Bi2Sn2S5 in P-3m1, no. 164 by rev-vdW-DF2 => density 5.90 g/cm^3, formation energy with respect to competing phases 27 meV atom⁻¹